Simulation summary

r2SCAN predicts that eta-aluminium fluoride has a magnetic moment of 0.0 μB per atom.
r2SCAN gives LaSbOSe2 in Pmn21 a magnetic moment of 0.0 μB per atom.
r2SCAN predicts that NaY2NbO6 in P21/c has a magnetic moment of 0.0 μB per atom.
r2SCAN gives rhombohedral Pt₂Sn₃Sb₃ in No. 148 a magnetic moment of 0.0 μB per atom.
r2SCAN predicts that NaBe4P3 in P-3m1 has a magnetic moment of 0.0 μB per atom.
PBE predicts that rhombohedral Cs₂NaTiF₆ in No. 166 has a magnetic moment of 0.1 μB per atom.
r2SCAN+rVV10 predicts that CsZnFeTe3 in Pmm2 has a magnetic moment of 0.0 μB per atom.
r2SCAN+U+rVV10 predicts that inverse spinel cobalt orthotitanate in No. 74 has a magnetic moment of 0.0 μB per atom.
r2SCAN+rVV10 gives tetragonal Li₃Fe₅S₈ in No. 111 (remark: the magnetic order is undecided) a magnetic moment of 0.0 μB per atom.
PBE predicts that rhombohedral Cs₃W₂Cl₉ in No. 160 has a magnetic moment of 0.0 μB per atom.
PBE gives hexagonal BaMnS₃ in No. 194 a magnetic moment of 0.0 μB per atom.
r2SCAN gives orthorhombic KTcAgH₉ in No. 38 a magnetic moment of 0.0 μB per atom.